Calculated properties

beta-quartz SiO$_{2}$ / MACE-MPA-0 (machine-learned potential) / energy relative to the P41212 structure: 12.18 meV/atom
CO2 (P3121) / PBE (remark: doubtful: it includes the strain energy of another functional's geometry) / energy relative to the P41212 structure: 93.19 meV/atom